Calculated properties

Pt2Ni3 (#139) by DFT (PBEsol) -> E_form 0.00 eV/atom
Au2Cu8Si (#12) by r2SCAN+SOC (remark: doubtful: it includes the strain energy of another functional's geometry) -> E_form -0.04 eV/atom